Computed values

transition-state theory on optB88-vdW//r2SCAN+rVV10 run on α-cristobalite SiO2(101) with 4.9 OCH3 per nm², reaction RuO4 → RuO4* (with its Ru=O added across a bond of the surface's Si, which opens), 1.63 nm² cell, gas at 10 Pa (remark: r2SCAN+rVV10 missed its lab check on sticking probabilities; the product can fall back, so it assumes a further step that takes 1 s; the product is barely a minimum; with estimated vibrations) finished: log10 of the net turnover frequency in s⁻¹ at 150 °C, neglecting competing reactions = -31.8, log10 of the net turnover frequency in s⁻¹ at 250 °C, neglecting competing reactions = -28.3, log10 of the net turnover frequency in s⁻¹ at 350 °C, neglecting competing reactions = -25.9, log10 of the net turnover frequency in s⁻¹ at 450 °C, neglecting competing reactions = -24.2
transition-state theory on rev-vdW-DF2//r2SCAN+rVV10 run on amorphous HfO2 with 6.7 OH per nm², reaction C2F3O2* + H2O → CF3COOH + OH* at a full inhibitor layer of CF3COOH (bound by CF3COOH + OH* → C2O2F3* + H2O; 4.2 per nm²), 1.19 nm² cell, gas at 10 Pa (remark: r2SCAN+rVV10 missed its lab check on layers' densities and losses; a higher saddle may lie on the way; an upper limit; one patch of a glass that a learned potential made; the loss may only thin the layer) finished: log10 of the net turnover frequency in s⁻¹ at 150 °C, neglecting competing reactions = -5.7, log10 of the net turnover frequency in s⁻¹ at 250 °C, neglecting competing reactions = -4.3, log10 of the net turnover frequency in s⁻¹ at 350 °C, neglecting competing reactions = -3.5, log10 of the net turnover frequency in s⁻¹ at 450 °C, neglecting competing reactions = -2.9
RPBE//r2SCAN+rVV10 run on clean (100) surface of TiN, reaction C5H9O2* → C4H9* + CO2 at a full inhibitor layer of pivalic acid (bound by tBuCOOH → C5H9O2* + ½ H2; 3.9 per nm²), 1.78 nm² supercell (remark: r2SCAN+rVV10 missed its lab check on layers' densities and losses) finished: energy change of reaction, with the gaseous product released from the surface = 1.15 eV
r2SCAN+rVV10 run on clean (100) facet of Cu, reaction [C6H6N]* + Ru(EtCp)2 → EtCp* + [C6H6N]Ru(EtCp) (Ru(EtCp)2 = bis(ethylcyclopentadienyl)ruthenium) at a full inhibitor layer of aniline (bound by aniline → C6H6N* + ½ H2; 3.9 per nm²), 1.01 nm² supercell (remark: not checked against measurements; a higher saddle may lie on the way; a surface atom is drawn up, over an unknown barrier; an inhibitor lifts off the surface, over an unknown barrier; from a constrained structure, not a true saddle; the true top may be higher) finished: ETS relative to the separated reactants = 3.61 eV
rev-vdW-DF2//r2SCAN+rVV10 run on clean (110) facet of W, (cyclopentadienyl)tris(dimethylamido)hafnium adsorbed on a full inhibitor layer of 1-octanethiol (bound by OctSH → C8H17S* + ½ H2; 6.1 per nm²), 1.48 nm² supercell (remark: not checked against measurements) finished: adsorption energy of the intact molecule, negative when bound = -0.44 eV
r2SCAN+rVV10 run on Ru(0001)-(2×2)-O (0.25 ML, hcp sites), reaction Ru(EtCp)2 → C14H17Ru* + H* (by C-H scission, with the H going to the surface's O; Ru(EtCp)2 = bis(ethylcyclopentadienyl)ruthenium) at a full inhibitor layer of aniline (bound by aniline → C6H6N* + ½ H2; 4.0 per nm²), 1.76 nm² supercell (remark: the inhibitors move aside, over an unknown barrier) finished: d(H–O) of the reacting pair at the TS = 1.22 Å, d(C–H) of the reacting pair at the TS = 1.43 Å, d(C–Ru) of the reacting pair at the TS = 2.51 Å